Simulation summary

r2SCAN meta-GGA gives hexagonal SiB [P6_3/mmc] a depth of absorption at 30.4 nm by TDDFT of 97.6 nm, a depth of absorption at 58.4 nm by TDDFT of 21.9 nm, a reflectance at 30.4 nm by TDDFT of 0.62 % and a reflectance at 58.4 nm by TDDFT of 30.9 %.
DFT (PBEsol) predicts that tetragonal Ti2W3Mo5Re4 (107) [P4/mmm] has a work function of 4.75 eV.